compound  functional  remark  lg(k_des/s⁻¹) at T = 200 °C  lg(k_des/s⁻¹) at T = 300 °C  lg(k_des/s⁻¹) at T = 400 °C
SiFI3 on the Co/Si-terminated (100) surface of CoSi  detailed balance with unit sticking on RPBE//rev-vdW-DF2  the same calculation in rev-vdW-DF2 missed its lab check on binding energies  4.9  7.0  8.4